First-principles data

compound; case; theory; remark; result
Si(111), with one Cl on each top Si atom; "etch step (*Si)SiCl3 + *Si-Cl → *Si-*Si + SiCl4(g), where the two that stay were already bonded before the step (SiCl4 leaving, with a neighbour's Cl; once the site has reacted with 2 HCl), 1.15 nm² cell"; RPBE//r²SCAN+rVV10; "r2SCAN+rVV10 missed its lab check on barriers; includes the strain of a crowded layer"; "activation energy -0.21 eV; activation energy of the reverse reaction, measured from the adsorbed products 1.55 eV"
a-SiO2 surface with an areal OH density of 4.1 × 10¹⁴ cm⁻²; reaction O-H* + GaMe3 → O-GaMe2* + CH4 (first ligand exchange), simulation box cross-sectional area: 1.45 nm2; HSE06-D3(BJ)//r²SCAN+rVV10 with a ωB97M-V cluster correction; "r2SCAN+rVV10 missed its lab check on barriers; one patch of a glass that a learned potential made"; "E(TS) − E(adsorbed reactants) 0.47 eV; saddle-point energy relative to the reactant asymptote -0.30 eV; reverse barrier height measured from the adsorbed product state 1.48 eV; overall barrier height including desorption, max(Ej − Ei) over all states i and later states j 0.47 eV"
H/Si(001)-(2×1), H-covered everywhere but the reaction site; reaction BH3(g) → BH2* + H* (dissociative adsorption) at the two atoms of one dimer (bare Ge and bare Ge), slab model with a 2.36 nm² lateral cell; r²SCAN+rVV10; this method missed its lab check on barriers; "surface reaction barrier from the adsorbed reactant, E_act 0.06 eV; ΔETS with reactants at infinite separation as reference -1.60 eV; energy barrier of the reverse step 0.21 eV"
amorphous Al2O3 film surface with an areal OH density of 7.2/nm²; reaction O-H* + WCl5 → O-WCl4* + HCl, 1.11 nm² of surface per supercell; r²SCAN+rVV10; "this method missed its lab check on barriers; a lower path may exist; includes a surface proton's move; one patch of a glass that a learned potential made; the adsorbed molecule has a nearly broken bond; the slab has a lower form"; ETS − EIS, with the adsorbed state as initial state (IS) 0.85 eV